Simulation summary

The reaction phenol → C6H5O* + H* (by C-H scission) on Ru(0001) (clean surface) (1.01 nm² cell, gas at 10 Pa) was studied in transition-state theory on r2SCAN+rVV10 (remark: this method missed its lab check on sticking probabilities; assumes that the H is carried off; with estimated vibrations), where its log10 of the net rate per site in s⁻¹ at 150 °C, ignoring competing reactions equals 4.1, its log10 of the net rate per site in s⁻¹ at 250 °C, ignoring competing reactions equals 4.4, its log10 of the net rate per site in s⁻¹ at 350 °C, ignoring competing reactions equals 4.3 and its log10 of the net rate per site in s⁻¹ at 450 °C, ignoring competing reactions equals 4.3.
The reaction O-H* + HfCl4 → O-HfCl3* + HCl at a full inhibitor layer of butylphosphonic acid (bound by BuPO3H2 + OH* → PC4H10O3* + H2O; 3.4 per nm²) on a-SiO2 with a surface OH coverage of 4.1 per nm² (1.45 nm² cell, gas at 10 Pa) was studied in transition-state theory on ωB97M-V//r2SCAN+rVV10 (remark: not checked against measurements; an unconfirmed saddle; one patch of a glass that a learned potential made; the separated products may be too high; the slab has a lower form; with estimated vibrations), where its log10 of the net rate per site in s⁻¹ at 150 °C, ignoring competing reactions equals -16.3, its log10 of the net rate per site in s⁻¹ at 250 °C, ignoring competing reactions equals -10.8 and its log10 of the net rate per site in s⁻¹ at 350 °C, ignoring competing reactions equals -7.1.
Within transition-state theory on HSE06-D3(BJ)//r2SCAN+rVV10, the reaction O-H* + MoO2Cl2 → O-MoO2Cl* + HCl at a full inhibitor layer of CF3C2H4SH (bound by CF3C2H4SH + OH* → C3H4SF3* + H2O; 2.7 per nm²), less one molecule per cell, on a-Al2O3 with a surface OH coverage of 7.2 per nm² (1.11 nm² cell, gas at 10 Pa) (remark: not checked against measurements; from a constrained structure, not a true saddle; one patch of a glass that a learned potential made; the slab has a lower form; with estimated vibrations) is found to have a log10 of the net rate per site in s⁻¹ at 250 °C, ignoring competing reactions of -0.8, a log10 of the net rate per site in s⁻¹ at 400 °C, ignoring competing reactions of -0.2 and a log10 of the net rate per site in s⁻¹ at 550 °C, ignoring competing reactions of -0.1.
The reaction RuCpEt(CO)2 → Ru(C5H5)(CO)2* + Et* (RuCpEt(CO)2 = dicarbonyl(cyclopentadienyl)(ethyl)ruthenium) on bare W(110) (1.13 nm² cell, gas at 10 Pa) was studied in transition-state theory on rev-vdW-DF2//r2SCAN+rVV10 (remark: this method missed its lab check on sticking probabilities; with estimated vibrations), where its log10 of the net rate per site in s⁻¹ at 150 °C, ignoring competing reactions equals 4.2, its log10 of the net rate per site in s⁻¹ at 250 °C, ignoring competing reactions equals 4.2, its log10 of the net rate per site in s⁻¹ at 350 °C, ignoring competing reactions equals 4.1 and its log10 of the net rate per site in s⁻¹ at 450 °C, ignoring competing reactions equals 4.1.
The reaction [C5H7O2]* + HfCp2Cl2 → Cl* + [C5H7O2]Hf(C5H5)2Cl* (HfCp2Cl2 = dichlorobis(cyclopentadienyl)hafnium) at a full inhibitor layer of acetylacetone (enol) (bound by Hacac + OH* → C5H7O2* + H2O; 3.3 per nm²), less one molecule per cell, on a-HfO2 with a surface OH coverage of 6.7 per nm² (1.19 nm² cell, gas at 10 Pa) was studied in transition-state theory on r2SCAN+rVV10 (remark: not checked against measurements; one patch of a glass that a learned potential made; the product can fall back, so it assumes a further step that takes 1 s; with estimated vibrations), where its log10 of the net rate per site in s⁻¹ at 150 °C, ignoring competing reactions equals -13.6, its log10 of the net rate per site in s⁻¹ at 250 °C, ignoring competing reactions equals -13.6 and its log10 of the net rate per site in s⁻¹ at 350 °C, ignoring competing reactions equals -13.6.
Within transition-state theory on r2SCAN+rVV10, the reaction Mo(NMe2)4 → Mo(NMe2)3* + NMe2* (Mo(NMe2)4 = tetrakis(dimethylamido)molybdenum) at a full inhibitor layer of aniline (bound by aniline → C6H6N* + ½ H2; 2.6 per nm²) on bare Mo(110) (1.54 nm² cell, gas at 10 Pa) (remark: not checked against measurements; a structure isn't fully relaxed; from a constrained structure, not a true saddle; the final products' energy is unknown; with estimated vibrations) is found to have a log10 of the net rate per site in s⁻¹ at 150 °C, ignoring competing reactions of -48.1, a log10 of the net rate per site in s⁻¹ at 250 °C, ignoring competing reactions of -40.0 and a log10 of the net rate per site in s⁻¹ at 350 °C, ignoring competing reactions of -34.4.
The reaction Si-H* + BuSH → Si-SBu* + H2 (BuSH = butanethiol) on β-Si3N4(0001) with 6.0 Si-H and 6.0 NH per nm² (1.50 nm² cell, gas at 10 Pa) was studied in transition-state theory on rev-vdW-DF2//r2SCAN+rVV10 (remark: this method missed its lab check on sticking probabilities), where its log10 of the net rate per site in s⁻¹ at 150 °C, ignoring competing reactions equals -18.6, its log10 of the net rate per site in s⁻¹ at 250 °C, ignoring competing reactions equals -15.2, its log10 of the net rate per site in s⁻¹ at 350 °C, ignoring competing reactions equals -12.9 and its log10 of the net rate per site in s⁻¹ at 450 °C, ignoring competing reactions equals -11.2.
The reaction MoOCl4 → MoOCl3* + Cl* on Cu(111) (clean surface) (0.88 nm² cell, gas at 10 Pa) was studied in transition-state theory on optB88-vdW//r2SCAN+rVV10 (remark: r2SCAN+rVV10 missed its lab check on sticking probabilities; the product can fall back, so it assumes a further step that takes 1 s), where its log10 of the net rate per site in s⁻¹ at 150 °C, ignoring competing reactions equals 0.8, its log10 of the net rate per site in s⁻¹ at 250 °C, ignoring competing reactions equals 0.7, its log10 of the net rate per site in s⁻¹ at 350 °C, ignoring competing reactions equals 0.7 and its log10 of the net rate per site in s⁻¹ at 450 °C, ignoring competing reactions equals 0.6.
Within transition-state theory on ωB97M-V//r2SCAN+rVV10, the reaction [C2H3O2]* + HfCl4 → Cl* + [C2H3O2]HfCl3* at a full inhibitor layer of acetic acid (bound by AcOH + OH* → C2H3O2* + H2O; 4.1 per nm²), less one molecule per cell, on OH-terminated a-MoO3 (4.1 OH/nm²) as a model for molybdenum native oxide (1.46 nm² cell, gas at 10 Pa) (remark: not checked against measurements; a structure isn't fully relaxed; one patch of a glass that a learned potential made; other bonds change too; the product can fall back, so it assumes a further step that takes 1 s; the reference layer relaxed to a lower form; with estimated vibrations) is found to have a log10 of the net rate per site in s⁻¹ at 150 °C, ignoring competing reactions of 1.5, a log10 of the net rate per site in s⁻¹ at 250 °C, ignoring competing reactions of -1.5 and a log10 of the net rate per site in s⁻¹ at 350 °C, ignoring competing reactions of -3.5.
The reaction O-H* + MoO2Cl2 → O-MoO2Cl* + HCl at a full inhibitor layer of acetylacetone (enol) (bound by Hacac + OH* → C5H7O2* + H2O; 3.0 per nm²), less one molecule per cell, on hydroxylated monoclinic ZrO2(-111), with 4.5 bridging OH per nm² (1.33 nm² cell, gas at 10 Pa) was studied in transition-state theory on r2SCAN+rVV10 (remark: not checked against measurements; from a constrained structure, not a true saddle; the reference layer relaxed to a lower form; with estimated vibrations), where its log10 of the net rate per site in s⁻¹ at 250 °C, ignoring competing reactions equals 4.2, its log10 of the net rate per site in s⁻¹ at 400 °C, ignoring competing reactions equals 4.2 and its log10 of the net rate per site in s⁻¹ at 550 °C, ignoring competing reactions equals 4.1.
The reaction Ru(EtCp)(dmpd) → Ru(dmpd)* + EtCp* (Ru(EtCp)(dmpd) = (2,4-dimethylpentadienyl)(ethylcyclopentadienyl)ruthenium) on TiN (100), bare (1.16 nm² cell, gas at 10 Pa) was studied in transition-state theory on optB88-vdW//r2SCAN+rVV10 (remark: r2SCAN+rVV10 missed its lab check on sticking probabilities; a higher saddle may lie on the way; a lower path may exist; crowded by its periodic images; the product can fall back, so it assumes a further step that takes 1 s; with estimated vibrations), where its log10 of the net rate per site in s⁻¹ at 150 °C, ignoring competing reactions equals -3.4, its log10 of the net rate per site in s⁻¹ at 250 °C, ignoring competing reactions equals -5.2, its log10 of the net rate per site in s⁻¹ at 350 °C, ignoring competing reactions equals -6.5 and its log10 of the net rate per site in s⁻¹ at 450 °C, ignoring competing reactions equals -7.5.
The reaction Cl* + PH3 → PH2* + HCl on Si(100)-(2×1):Cl with one Cl per dimer atom (1.18 nm² cell, gas at 10 Pa) was studied in transition-state theory on optB88-vdW//r2SCAN+rVV10 (remark: r2SCAN+rVV10 missed its lab check on sticking probabilities), where its log10 of the net rate per site in s⁻¹ at 150 °C, ignoring competing reactions equals -8.7, its log10 of the net rate per site in s⁻¹ at 250 °C, ignoring competing reactions equals -6.8, its log10 of the net rate per site in s⁻¹ at 350 °C, ignoring competing reactions equals -5.6 and its log10 of the net rate per site in s⁻¹ at 450 °C, ignoring competing reactions equals -4.6.
Within transition-state theory on HSE06-D3(BJ)//r2SCAN+rVV10, the reaction Ru(dmbd)(CO)3 → Ru(dmbd)(CO)2* + CO (Ru(dmbd)(CO)3 = tricarbonyl(2,3-dimethylbutadiene)ruthenium) on wurtzite CoO(0001) with 5.7 bridging OH per nm² (a model of cobalt's native oxide) (1.40 nm² cell, gas at 10 Pa) (remark: r2SCAN+rVV10 missed its lab check on sticking probabilities; a lower path may exist) is found to have a log10 of the net rate per site in s⁻¹ at 150 °C, ignoring competing reactions of -13.6, a log10 of the net rate per site in s⁻¹ at 250 °C, ignoring competing reactions of -11.4, a log10 of the net rate per site in s⁻¹ at 350 °C, ignoring competing reactions of -9.9 and a log10 of the net rate per site in s⁻¹ at 450 °C, ignoring competing reactions of -8.8.